Calculated properties

monoclinic C1 Ge3 Si3 Sn1 (Cm, no. 8) by DFT (r2SCAN) -> energy of formation 0.36 eV/atom
orthorhombic Na2CuO2 (sodium copper oxide) (Immm, no. 71), (010) facet, t_film = 4.5 Å by RPBE (remark: doubtful) -> work function 2.03 eV
monoclinic intermetallic BaCa5 (C2/m, no. 12) by DFT (r2SCAN) -> volume 46.4 Å³/atom
Al5GaN6 (P31m), (10-10) surface, 4.7 Å film by DFT (r2SCAN) -> electron affinity 3.11 eV
(001) β-iron monoboride surface, t_film = 7.9 Å by DFT-PBE -> work function 4.72 eV; vs experiment: FeB (Pnma): work function = 3.6 eV
SnGeSe4 (I-4), under +0.8% of biaxial strain in the (001) plane by PBEsol+D3 -> calculated widest gap near the Fermi level 0.877 eV, calculated gap between filled and empty levels 0.877 eV
(110) tetragonal B1 Ca3 N3 surface (P4/mmm, no. 123), t_film = 10.1 Å by revPBE -> electron affinity 1.20 eV
rhombohedral C3 Hf4 N1 (R-3m, no. 166), neutral vacancy on the C sublattice (VC) (site 1 of 2), 32-atom supercell, elemental reference states by DFT-PBE (remark: doubtful: it includes the strain energy of another functional's geometry) -> defect formation energy 2.02 eV